Simulation summary

| Formula | Space group | Case | Theory | Surface energy [J m⁻²] |
|---|---|---|---|---|
| CoIrZnZr | #216 | (110) face, 8.7-Å-thick slab | PBEsol | 2.07 |